Calculated properties

HgZnTe2 (Pna21), (100) surface, 7.7 Å film; HSEsol; ionization potential 5.61 eV
zincblende HgSe (#216), P at the Hg position, 1 of 16 replaced; r2SCAN meta-GGA; computed largest energy gap near the Fermi level 0.387 eV; computed highest occupied to lowest unoccupied eigenvalue gap 0.000 eV [measured: undoped HgSe (F-43m): band gap 0.0 eV (zero-gap material)]
Al1 Mn1, (100)-oriented film, ≈8-Å-thick layer with the outermost Al substituted by In, indices in the ordered crystal's lattice basis; HSE06 hybrid DFT; average DOS within approximately ±0.2 eV of the Fermi level 0.406 states/eV per atom; electron spin polarization in an energy window around E<sub>F</sub> -24.39 %; maximum site-projected spin moment 3.868 Bohr magnetons
Cu1 O1 Rb1 (#139), Sr at the Rb position, 1 of 12 replaced; EV93 (remark: doubtful: the moment doesn't fit the electron count, so bands are partly filled on this k-mesh); net spin magnetic moment per cell 0.776 Bohr magnetons; maximum site-projected spin moment 0.025 Bohr magnetons
Ag4 Cu3 Pt1 (#12); r2SCAN meta-GGA; E<sub>f</sub> 0.06 eV/atom
As1 Nb1 Sc1 (#129), Hf at the Sc position, 1 of 8 replaced; r2SCAN meta-GGA; lattice parameter a 3.848 Å; c-axis length 7.448 Å; mean dopant-site bond length (CN = 5) 2.803 Å; volumetric strain based on volume per atom -0.425 %
Cs1 I5 Rb4 (#71), (001) facet, film thickness 13.0 Å; optB88-vdW; electron affinity (EA) 2.08 eV
Ir1 K1 S2 (#164); r2SCAN+SOC; effective mass of electrons 0.48 m0
Hf2 Se6 Sn1, neutral Se antisite on the Sn site in a sheet, supercell of 36 atoms; DFT (PBEsol); electron affinity (EA) 5.35 eV
Ir1 Li2 Na2 O4 (#12), (001) facet, film thickness 12.0 Å; HSE06 hybrid DFT (remark: doubtful: a missing or small moment may come from starting with too little spin, or none); net magnetization 0.00 μB/atom
B1 Ga3 In1 N1 P4 (#8); DFT (PBEsol); energy relative to the composition-weighted average of Ga<sub>4</sub>BNP<sub>4</sub> and In<sub>4</sub>BNP<sub>4</sub> in their Cm forms 15.27 meV per atom
Ag1 In1 Sr3, (001)-oriented film, ~11 Å thick ({110} of the parent tetragonal lattice); DFT (PBEsol); computed band-gap energy 0.00 eV
Al1 Au2 (#225), (110) facet, film thickness 8.5 Å; r2SCAN+SOC (remark: doubtful); work function φ 4.73 eV
Ba2 Bi2 Mg1 (#36); DD-RSH-CAM; computed largest energy gap near the Fermi level 0.975 eV; computed highest occupied to lowest unoccupied eigenvalue gap 0.975 eV
Ge1 Ti2 (#157), Zn at the Ge position (site 1 of 2), 1 of 9 replaced; r2SCAN meta-GGA; substitution energy 2.00 eV
BaAg2ZnF8 (P-1), neutral Ag vacancy, 36-atom cell; DFT (PBEsol); average DOS within approximately ±0.4 eV of the Fermi level 0.345 states/eV per atom
Ir3 Mo1 Ti4 (#139); PET-OMAD-S (machine-learned potential); elastic modulus C<sub>44</sub> 96.52 GPa; ν<sub>H</sub> 0.327; v<sub>L</sub> (polycrystal) 5.152 km/s; transverse sound velocity v<sub>t</sub> of the polycrystalline aggregate 2.610 km/s; Debye temperature from elastic constants 356.0 K
Ag1 Se3 Sn2 Te1 (#166), neutral Sn antisite on the Te site, 28 atoms per supercell, pure elements as reference; optB88-vdW (remark: doubtful: it includes the strain energy of another functional's geometry); formation energy E<sub>f</sub> 0.56 eV
Ba5 O14 V5 (#164), As at the O position (2-fold site), 1 of 14 replaced; TM (remark: doubtful: it includes the strain energy of another functional's geometry); substitution energy 4.26 eV
NiAu5In4 (C2/m), (010) surface, 8.0 Å film; HSE06 hybrid DFT; average DOS within approximately ±0.2 eV of the Fermi level 0.303 states/eV per atom
wurtz-stannite Cu<sub>2</sub>CdSiS<sub>4</sub>, Ti at the Cd position, 1 of 4 replaced; DFT (PBEsol); substitution energy -0.10 eV
Pt5 Rh6 Ta1 (#65), (010) facet, film thickness 5.8 Å; r2SCAN+SOC (remark: doubtful: it includes the strain energy of another functional's geometry); surface formation energy 2.20 J m⁻²
Sc3ZnO (Pm-3m), neutral Ar interstitial, 40-atom cell, from the pure elements; OFR2 (remark: doubtful: it includes the strain energy of another functional's geometry); formation energy E<sub>f</sub> 6.03 eV
Cu1 Rh5 (#123), (101) facet, film thickness 7.8 Å; HSE06 hybrid DFT (remark: doubtful: it includes the strain energy of another functional's geometry); surface formation energy 2.36 J m⁻²